Compound	Case	Theory	Remark	Result
amorphous Sn73In27 oxide	-	r2SCAN+rVV10	a learned potential made the glass	harmonic phonon specific heat at 500 K 0.434 J g⁻¹ K⁻¹; harmonic phonon specific heat at 600 K 0.448 J g⁻¹ K⁻¹
amorphous Ge21Se40Te39	-	r2SCAN with HSE06's shift	a learned potential made the glass	refractive index n at λ = 1550 nm 3.299
Si0.65N0.35 glass (ρ = 2.403 g/cm³)	-	r2SCAN with HSE06's shift	a learned potential made the glass; this method failed a lab check: refractive index	refractive index n at λ = 633 nm 3.072
Zn0.58Sn0.26In0.16O1.34 glass	-	r2SCAN+rVV10	a learned potential made the glass	⟨Z*⟩ of In 3.23 e; ⟨Z*⟩ of O -2.08 e; ⟨Z*⟩ of Sn 3.90 e; ⟨Z*⟩ of Zn 2.16 e
amorphous Al56Lu33Si11 oxide	-	r2SCAN+rVV10	a learned potential made the glass	harmonic phonon specific heat at 100 K 0.163 J g⁻¹ K⁻¹; harmonic phonon specific heat at 150 K 0.252 J g⁻¹ K⁻¹; harmonic phonon specific heat at 200 K 0.327 J g⁻¹ K⁻¹; harmonic phonon specific heat at 250 K 0.387 J g⁻¹ K⁻¹; harmonic phonon specific heat at 300 K 0.434 J g⁻¹ K⁻¹; harmonic phonon specific heat at 400 K 0.499 J g⁻¹ K⁻¹
Al0.25Si0.125O0.625 glass	interstitial silver, mean value for the sites sampled	HSE06	this method missed its lab check; a learned potential made the glass; HSE06 spreads holes too much in silica; only 1 of 6 sites gave a value	vertical charge transition level above the VBM, charge +1 to +2 -1.03 eV; E_CBM − ε_vert(+1→+2) 6.60 eV
amorphous Al73Zr10Si9Li8 oxide	-	r2SCAN+rVV10	a learned potential made the glass	harmonic phonon specific heat at 500 K 0.932 J g⁻¹ K⁻¹; harmonic phonon specific heat at 600 K 0.981 J g⁻¹ K⁻¹
amorphous Co37Fe30P22Nb11	-	r2SCAN	a learned potential made the glass	harmonic phonon specific heat at 500 K 0.432 J g⁻¹ K⁻¹; harmonic phonon specific heat at 600 K 0.437 J g⁻¹ K⁻¹
amorphous Ta66Bi21Si13 oxide	-	r2SCAN+rVV10	a learned potential made the glass	mass per unit volume 7.153 g/cm^3; elastic modulus 76.237 GPa; average cation coordination 5.403; mean bond length 2.001 Å; ΔE_form -2.758 eV/atom
Si0.68La0.26Ti0.06OxNy glass (N/(N+O) = 0.33)	-	a learned potential	-	density (d) 3.831 g/cm^3; atomic density 72.671 atoms/nm³; mean coordination of the cations 4.865
Al0.5N0.5 glass	aluminum-site magnesium, averaged over sites, EF − Ev = 0, μ(Mg) = E(hcp Mg) and μ(Al) = E(fcc Al) per atom	r2SCAN	the same calculation in HSE06 failed its lab check in oxides; a learned potential made the glass	E_form for charge state 0 2.41 eV; E_form for charge state -1 2.78 eV
amorphous Sn58In24Ga18 oxide	-	r2SCAN+rVV10	a learned potential made the glass	Cahill-Pohl minimum thermal conductivity at 300 K 0.94 W/(m K); high-temperature limit of the Cahill-Pohl minimum thermal conductivity 1.1 W/(m K); P-wave velocity VP 5.10 km/s; transverse sound velocity 2.63 km/s
amorphous Al50Si34B16 oxide	-	r2SCAN+rVV10	a learned potential made the glass	dielectric constant (electronic part) 2.41; static dielectric constant κ 5.69
HfO2-ZrO2-Ta2O5-Nb2O5 glass (29.6 mol% ZrO2, 13 mol% Ta2O5 and 10.5 mol% Nb2O5, balance HfO2)	-	r2SCAN+rVV10	a learned potential made the glass	⟨Z*⟩ of Hf 5.24 e; ⟨Z*⟩ of Nb 5.79 e; ⟨Z*⟩ of O -2.53 e; ⟨Z*⟩ of Ta 6.13 e; ⟨Z*⟩ of Zr 5.30 e
Se56As31Si13 glass	-	r2SCAN+rVV10	a learned potential made the glass	dielectric constant (electronic part) 6.49; static dielectric constant κ 8.31
In2O3-WO3-SiO2 glass (21.5 mol% WO3 and 13.2 mol% SiO2, balance In2O3)	-	r2SCAN+rVV10	a learned potential made the glass; this method failed its lab check; its conductivities tend to be low	κ at 300 K in the Allen-Feldman model 0.669 W/(m K); 300 K thermal diffusivity 0.284 mm²/s